Computed values

LDA gives V5Pt (Cmmm) a DOS near EF (about ±0.4 eV) of 0.920 states/eV per atom.